Simulation summary

| Formula | Case | Method | Remark | Result |
|---|---|---|---|---|
| hydroxylated α-Al2O3(0001) with 15.3 bridging OH per nm² | reaction O-H* + Al(iPr)3 → O-Al(iPr)2* + C3H8 (first ligand exchange), cell area 1.37 nm² | r2SCAN+rVV10 | the saddle covers only part of the step | H-C distance at the transition state (a bond that the reaction forms) 1.28 Å; Al-O distance at the transition state (a bond that the reaction forms) 1.84 Å; O-H distance at the transition state (a bond that the reaction breaks) 1.43 Å; Al-C distance at the transition state (a bond that the reaction breaks) 2.23 Å; lower bound on the transition state's imaginary frequency 784 cm-1 |
| an O vacancy with added F near the interface of orthorhombic Hf0.5Zr0.5O2(100) on amorphous SiO2 | 5.9 Å into the orthorhombic Hf0.5Zr0.5O2 from interface 1 | r2SCAN | one site in one model; shallow levels aren't counted | stable charge with the Fermi level at the VBM of orthorhombic Hf0.5Zr0.5O2 1 e; stable charge with the Fermi level at the CBM of orthorhombic Hf0.5Zr0.5O2 0.00 e |
| a-In-Zn-O (cation ratio In:Zn = 1:5) | Zn atom (bonded to 4 O; 3.10 Å from the defect) at interstitial H (charge -1; as H on metal; nearest metals Zn at 1.7 Å, Zn at 1.7 Å, Zn at 2.9 Å, Zn at 3.1 Å and Zn at 3.2 Å) | r2SCAN | not checked against measurements; a learned potential made the glass; usually not the lowest form at this charge; without the cell's charged background, about 0.2 eV higher per unit of positive charge; with the core hole its sign may differ | initial-state Zn 1s binding-energy shift (relative to its element's mean in the defect-free film) -0.05 eV; initial-state Zn 1s binding-energy shift (relative to the same atom without the defect) 0.06 eV |
| Al | migration of the Au_{Al}–v_{Al} pair, path: the lowest for long-range travel | PBEsol | a rival form or path lies close; this method missed its lab check | migration barrier at a hydrostatic volume change of -1.5% 0.576 eV; migration barrier at a hydrostatic volume change of +1.5% 0.518 eV; migration barrier at -2% biaxial strain in the (111) plane in the most favourable orientation 0.555 eV; migration barrier at +2% biaxial strain in the (111) plane in the most favourable orientation 0.472 eV; migration barrier at -1% strain under uniaxial stress along [100] in the most favourable orientation 0.548 eV; migration barrier at +1% strain under uniaxial stress along [100] in the most favourable orientation 0.513 eV |